the CaAg (001) [Cmcm]/AlInN₂ (100) [Pmc2₁] [wurtzite (11-20)] interface was studied in r2SCAN+rVV10 (remark: this method failed a lab check: work of separation), where its separation work equals 2.31 J m-2.
the CuAu (101)/scheelite-structured HfGeO₄ (001) interface was studied in r2SCAN+rVV10 (remark: this method failed a lab check: a work of adhesion's change between two substrates), where its ideal work of separation (W_sep) equals 0.73 J m-2, its effective work of adhesion min(W_sep, 2γ_metal) equals 0.73 J m-2 and its Young contact angle θY equals 119 deg.
Within r2SCAN+rVV10, the Mo₂N (100) [I4₁/amd]/NbIr (100) [P4/mmm] interface is found to have a separation work of 3.98 J m-2, a shortest interatomic distance across the interface of 2.13 Å and a contact potential Vc of -0.47 eV.
Zr(0001) on Sr-ended SrHfO3(010) (orthorhombic perovskite structure) was studied in r2SCAN+rVV10 (remark: this method failed a lab check: a work of adhesion's change between two substrates), where its ideal work of separation (W_sep) equals 1.59 J m-2, its effective work of adhesion min(W_sep, 2γ_metal) equals 1.59 J m-2 and its Young contact angle θY equals 101 deg.
Within r2SCAN+rVV10, the ZnGa₂S₄ (100) [I4̄]/Zn₂PN₃ (100) [Cmc2₁] interface is found to have a separation work of 0.41 J m-2, a shortest interatomic distance across the interface of 2.46 Å and an interfacial dipole energy of -0.75 eV.
Cmcm ScGe(111) on I4/m Ta4N5(100) was studied in r2SCAN+rVV10, where its separation work equals 2.25 J m-2, its shortest interatomic distance across the interface equals 2.12 Å and its contact potential Vc equals 0.65 eV.
Within r2SCAN+rVV10, the CaSnO₃ (0001) [R3̄]/SiO₂ (101) [P4₁2₁2] interface is found to have a separation work of 0.51 J m-2, a shortest interatomic distance across the interface of 2.23 Å and an interfacial dipole energy of -2.01 eV.
Within r2SCAN+rVV10, the TiAl (101)/BaO-terminated cubic perovskite-structured BaZrO₃ (001) interface (remark: this method failed a lab check: a work of adhesion's change between two substrates) is found to have an ideal work of separation (W_sep) of 0.90 J m-2, an effective work of adhesion min(W_sep, 2γ_metal) of 0.90 J m-2 and a Young contact angle θY of 124 deg.
the ThP (100) [Fm3̄m]/BaHBr (001) [P4/nmm] interface was studied in r2SCAN+rVV10 (remark: this method failed a lab check: work of separation), where its separation work equals 0.39 J m-2.
Within r2SCAN+rVV10, the FeSn (0001) [P6/mmm]/CdTe (111)B [F4̄3m] interface (remark: this method failed a lab check: work of separation) is found to have a separation work of 1.42 J m-2.
the In (101)/ZrO₂ (100) (polar orthorhombic hafnia type) interface was studied in r2SCAN+rVV10 (remark: this method failed a lab check: a work of adhesion's change between two substrates), where its ideal work of separation (W_sep) equals 0.51 J m-2, its effective work of adhesion min(W_sep, 2γ_metal) equals 0.51 J m-2 and its Young contact angle θY equals 90 deg.
the Nb₄AlC₃ (0001) [P6₃/mmc]/YSi₂ (001) [I4₁/amd] interface was studied in r2SCAN+rVV10, where its separation work equals 3.92 J m-2, its shortest interatomic distance across the interface equals 2.51 Å and its contact potential Vc equals 0.01 eV.